Simulation summary

LDA predicts that Ti2Sn3S5Se5 [Cm] (+3% biaxial strain in the (001) plane) (remark: doubtful: the gap is so narrow that the bands may be crossed or inverted) has a calculated energy band gap of 0.04 eV. rVV10 gives C3H20N4O10 [Fmm2] (at 1 GPa) a calculated energy band gap of 4.62 eV.